First-principles data

* a-SiO2 with 4.1 F/nm², tricarbonyl(trimethylenemethane)ruthenium adsorbed, 1.45 nm² cell, gas at 10 Pa: transition-state theory on ωB97M-V//r²SCAN+rVV10 (remark: not checked against measurements; one patch of a glass that a learned potential made; the slab has a lower form) log₁₀ of the equilibrium fractional surface coverage of the undissociated molecule at 250 °C, reactions excluded -7.1
* Ru(0001) surface with a 1/4 ML p(2×2) oxygen adlayer in hcp hollow sites, N atom (in C6H18N3Sn; bonded to 2 C and Sn, and to Ru of the surface) of reacted Sn(NMe2)4 (split into C6H18N3Sn (on Ru) and C2H6N (on Ru)), coverage 0.99 per nm²: r²SCAN ΔSCF on r²SCAN+rVV10 geometries (remark: its lab check passed, but had no case like this; other products may be lower) N 1s core-level binding energy (CLBE, Fermi-level reference, aligned to one measured peak) 398.01 eV
* amorphous-phase InGaZnO4, Zn atom (bonded to 4 O; 3.62 Å from the defect) at interstitial H (charge -1; as H on metal; nearest metals In at 1.8 Å, In at 1.9 Å, Ga at 3.1 Å, Ga at 3.2 Å and Zn at 3.4 Å): r2SCAN (remark: not checked against measurements; a learned potential made the glass; usually not the lowest form at this charge; includes a lasting rearrangement of the glass; without the cell's charged background, about 0.2 eV higher per unit of positive charge; with the core hole its sign may differ) ΔEB(Zn 1s, initial state) with respect to the pristine-film Zn average 0.10 eV, initial-state ΔBE(Zn 1s) vs. the same atom without the defect -0.43 eV
* a-In-Ga-O (cation ratio In:Ga = 1:1), O atom (neighbours Ga at 1.82 Å (which has 4 O), Ga at 1.90 Å (4 O), In at 2.25 Å (5 O), In at 2.56 Å (7 O); 2.57 Å from the defect) at an O vacancy (charge +2; the missing O was bonded to 2 In and 1 Ga; nearest metals Ga at 2.5 Å, In at 2.5 Å, In at 2.6 Å, Ga at 2.7 Å and In at 3.4 Å), 1 eV broadening, energy scale calibrated to ZnO's measured peak: LAK with a full core hole on r²SCAN geometries (remark: such values missed their lab check; a learned potential made the glass) O K-edge absorption onset at a cross section of 0.25 Mb 532.36 eV, center of mass of the O K-edge XAS spectrum between 528 and 548 eV 538.50 eV, O K-edge XANES peak energy (peak 1 of 4) 534.1 eV, energy position of oxygen K-edge XANES peak 2 of 4 536.9 eV, O K-edge XAS peak energy E_peak (3rd of 4) 541.2 eV, 4th peak energy in O K-XANES (of 4 peaks) 544.5 eV